Simulation summary

According to r2SCAN+rVV10//rev-vdW-DF2, SiHOC(CH3)(CHC(CH3)(O)) adsorbed on Sc/Si-terminated ScSi(010) (axes c < a < b) (remark: the same calculation in rev-vdW-DF2 missed its lab check; the program warned about an electronic state) has a formation energy (against CH4(g), H2O(g), SiH4(g) and H2(g)) of 2.62 eV.
At the rev-vdW-DF2 level, CHCCH adsorbed on Ni/Si-terminated NiSi(111) (remark: this method missed its lab check) shows a formation energy (against CH4(g) and H2(g)) of 3.23 eV.
At the rev-vdW-DF2 level, AlCpCl adsorbed on Al/Rh-terminated RhAl(110) (remark: this method missed its lab check; some starts fell apart, so it may be short-lived) shows a formation energy (against Al(s), CH4(g), HCl(g) and H2(g)) of 2.17 eV.
According to r2SCAN+rVV10//rev-vdW-DF2, CH2C(CH2)C(CH2)CH2 on Al-terminated RuAl(100) (remark: the same calculation in rev-vdW-DF2 missed its lab check) has a formation energy (against CH4(g) and H2(g)) of 5.24 eV.
At the HSE06 (relaxed in HSE06) level, amorphous In-Zn-O (In:Zn = 1:2) containing one interstitial N2 molecule (at a site beside a void where it rests at charge 0 as an N2 molecule, with N bonded to In at 2.40 Å, and N bonded to Zn at 2.35 Å, Fermi level at the conduction band minimum, against N2 gas) (remark: a learned potential made the glass; not checked against measurements; without dispersion; one site in one model) shows a formation energy (charge 0) of 1.65 eV.
According to r²SCAN, interstitial oxygen in amorphous indium zinc oxide (In:Zn = 1:1) (at a site where it rests at charge 0 as a peroxide ion, with O bonded to Zn at 2.04 Å, In at 2.19 Å, In at 2.21 Å, and O bonded to Zn at 2.16 Å, In at 2.23 Å, Fermi level at the conduction band minimum, against ½O2) (remark: a learned potential made the glass; not checked against measurements, and a related check on crystals missed; one site in one model; in a larger cell the conduction band may take its electrons) has a formation energy (charge -2) of -0.23 eV.
At the optB88-vdW//rev-vdW-DF2 level, cyclo[C(CCH2)CCHCHCH] adsorbed on Al/Ni-terminated NiAl(110) (remark: the same calculation in rev-vdW-DF2 missed its lab check) shows a formation energy (against CH4(g) and H2(g)) of 8.43 eV.
At the RPBE//rev-vdW-DF2 level, COH on the (0001) surface of ruthenium (remark: the same calculation in rev-vdW-DF2 missed its lab check) shows a formation energy (against CH4(g), H2O(g) and H2(g)) of 1.48 eV.
At the HISS level, hydrogen interstitial close to the amorphous HfO2/amorphous In3GaZn2O8 interface (d = 3.6 Å from interface 2 into a-In3GaZn2O8, bonding: 1 O (q = +1), 1 In (q = -1), EF = VBM of a-In3GaZn2O8, reference: molecular H2) (remark: one site in one model; not checked against measurements) shows a formation energy (charge +1) of -3.34 eV and a formation energy (charge -1) of 4.60 eV.
At the RPBE//rev-vdW-DF2 level, Hf(MeCp)(NH) adsorbed on Hf/N-terminated HfN(100) (remark: the same calculation in rev-vdW-DF2 missed its lab check) shows a formation energy (against Hf(s), CH4(g), NH3(g) and H2(g)) of 5.57 eV.
At the DD-PBE0 level, F on O's site in amorphous Ga-Zn oxide (Ga:Zn = 1:1) (at an O site originally bonded to Ga at 1.89 Å, Zn at 1.94 Å, Zn at 1.97 Å, Zn at 2.05 Å, Fermi level at the conduction band minimum, against ½F2 and ½O2) (remark: a learned potential made the glass; not checked against measurements; one site in one model; includes a lasting rearrangement of the glass) shows a formation energy (charge +1) of 0.70 eV and a formation energy (charge -1) of -0.56 eV.
According to RPBE//rev-vdW-DF2, CH2CHCH2O on the (111) surface of rhodium (remark: the same calculation in rev-vdW-DF2 missed its lab check) has a formation energy (against CH4(g), H2O(g) and H2(g)) of 4.25 eV.
According to RPBE//rev-vdW-DF2, NH2 on (110)-oriented tetragonal MoSi2 with a mixed Mo/Si terminating layer (remark: the same calculation in rev-vdW-DF2 missed its lab check) has a formation energy (against NH3(g) and H2(g)) of -0.36 eV.
According to RPBE//rev-vdW-DF2, CH3NH adsorbed on Si-terminated C49-TiSi2(021) (axes a < c < b) (remark: the same calculation in rev-vdW-DF2 missed its lab check) has a formation energy (against CH4(g), NH3(g) and H2(g)) of 0.33 eV.
At the rev-vdW-DF2 level, the Mo(NH2)(HI)I adsorbate on the mixed molybdenum/nitrogen termination of beta-Mo2N(001) (remark: this method missed its lab check; some starts fell apart, so it may be short-lived) shows a formation energy (against Mo(s), HI(g), NH3(g) and H2(g)) of -3.02 eV.
According to optB88-vdW//rev-vdW-DF2, adsorbed NH2NH on Mo(110) with preadsorbed Br at 3.6 atoms/nm² (simulation cell of 1.12 nm² in the surface plane) (remark: the same calculation in rev-vdW-DF2 missed its lab check on clean surfaces) has a formation energy (against NH3(g) and H2(g)) of -0.22 eV and a change in adsorption energy from the clean surface (positive if weaker) of 0.18 eV.
At the r²SCAN level, interstitial H near the interface of amorphous Al2O3 on β-Ga2O3(-201) (1.1 Å into the amorphous Al2O3 from interface 2, bonded to 1 O at charge +1, bonded to 1 Ga at charge -1, Fermi level at the VBM of β-Ga2O3, against H2 molecules) (remark: one site in one model; not checked against measurements) shows a formation energy (charge +1) of -2.42 eV and a formation energy (charge -1) of 3.58 eV.
According to HISS, near-interface V_O for SiO2 on the polar c-plane faces of 4H-SiC (3.8 Å into the amorphous SiO2 from interface 2, the C face, (000-1), of 4H-SiC against SiO2, at a site bonded to 2 Si, Fermi level at the VBM of 4H-SiC, against O2 molecules) (remark: one site in one model; not checked against measurements) has a formation energy (charge +2) of 3.31 eV, a formation energy (charge +1) of 5.71 eV and a formation energy (charge 0) of 7.01 eV.
According to HSE06, F interstitial in amorphous In-Ga-Zn-O (In:Ga:Zn = 2:1:1) (at a site where it rests at charge -1 as a fluoride ion, with F bonded to Ga at 2.03 Å, In at 2.31 Å, Zn at 2.32 Å, Fermi level at the conduction band minimum, against ½F2) (remark: a learned potential made the glass; not checked against measurements; one site in one model) has a formation energy (charge -1) of -2.71 eV.
At the r²SCAN level, N_O in amorphous In-Zn oxide (In:Zn = 5:1) (relative to half a molecule each of N2 and O2, electron chemical potential at the CBM, O site originally bonded to In at 2.09, 2.10 and 2.16 Å) (remark: a learned potential made the glass; not checked against measurements, and a related check on crystals missed; one site in one model; may include the glass's own relaxation) shows a formation energy (charge +1) of 4.67 eV and a formation energy (charge -1) of 4.52 eV.
At the optB88-vdW//rev-vdW-DF2 level, Ir(CH3C(O)CHC(CH2)O)(acac)2 adsorbed on Si-terminated IrSi(011) (axes b < a < c) (acac: acetylacetonate) (remark: the same calculation in rev-vdW-DF2 missed its lab check) shows a formation energy (against Ir(s), CH4(g), H2O(g) and H2(g)) of 13.59 eV.
At the r²SCAN level, N_O in a-InGaZnO4 (O site coordinated by one Ga (1.85 Å), one Zn (2.05 Å) and two In (2.16, 2.55 Å) in the pristine host, Fermi level at CBM, relative to ½N2 and ½O2) (remark: a learned potential made the glass; not checked against measurements, and a related check on crystals missed; a single hole may be bound too weakly; one site in one model) shows a formation energy (charge 0) of 4.59 eV.
At the r²SCAN level, F on O's site in amorphous Ga-Zn oxide (Ga:Zn = 2:1) (at an O site originally bonded to Ga at 1.85 Å, Ga at 2.03 Å, Zn at 2.12 Å, Zn at 2.15 Å, Fermi level at the conduction band minimum, against ½F2 and ½O2) (remark: a learned potential made the glass; not checked against measurements; one site in one model; includes a lasting rearrangement of the glass) shows a formation energy (charge -1) of 0.77 eV.
At the HSE06 (relaxed in HSE06) level, interstitial O in amorphous In-Ga-Zn oxide (In:Ga:Zn = 4:1:1) (at a site where it rests at charge 0 as a peroxide ion, with O bonded to Ga at 1.89 Å, In at 2.26 Å, and O bonded to Zn at 1.98 Å, In at 2.21 Å, Ga at 2.21 Å, Fermi level at the conduction band minimum, against ½O2) (remark: a learned potential made the glass; not checked against measurements, and a related check on crystals missed; one site in one model) shows a formation energy (charge 0) of 1.22 eV.